crystal  space group  method  remark  ΔH_mix relative to InGaAs2 (P3m1) and AlGaAs2 (P3m1) [meV atom⁻¹]
Ga4In3AlAs8  #156  r²SCAN  doubtful: it includes the strain energy of another functional's geometry  0.056